Computed values

Formula; Space group; Case; Functional; Remark; Result
Si; -; nearest-neighbor C_i–Sn_Si pair, charge +1, spin 1/2, about Cs symmetry, nucleus: Si with 1 C at 1.82 Å and 3 Si at 2.34 to 2.40 Å, 1.82 Å from the atom with the most spin; HSE06; sensitive to the k-mesh; "Voronoi spin population of the atom 0.015 electrons; PAW-sphere s spin population of the atom -0.003 electrons; site-projected net spin of p character (PAW sphere) -0.008 electrons; atomic d spin population ρd (PAW sphere) 0.011 electrons"
4H-SiC; -; nearest-neighbor H_i–C_Si pair, 4H polytype, charge 0, spin 1/2, on the hexagonal site of Si, about Cs symmetry, nucleus: C with 1 H at 1.09 Å and 3 Si at 1.85 Å, 2.74 Å from the atom with the most spin; r2SCAN on HSE06 geometries; -; Voronoi spin population of the atom 0.051 electrons
ferroelectric orthorhombic HfO2; -; nearest-neighbor Vac_O–N_O pair, charge 0, spin 1/2, on the O site with 3 Hf at a mean 2.10 Å and the O site with 4 Hf at a mean 2.18 Å, about C1 symmetry, nucleus: Hf with 5 O at 2.03 to 2.24 Å and 1 N at 2.07 Å, 3.94 Å from the atom with the most spin; HSE06; the electron may be partly the host's own; "Voronoi spin population of the atom 0.136 electrons; PAW-sphere s spin population of the atom 0.001 electrons; site-projected net spin of p character (PAW sphere) 0.003 electrons; atomic d spin population ρd (PAW sphere) 0.047 electrons"
beta-Si3N4; P63/m; Si on N's site next to interstitial O, charge 0, spin 1/2, on the N site with 3 Si at a mean 1.74 Å, about C1 symmetry, nucleus: Si with 1 N at 2.07 Å and 1 Si at 2.27 Å, part of the defect and with the most spin; PBEsol on HSE06 geometries; this charge is never the stable one; Voronoi spin population of the atom 0.594 electrons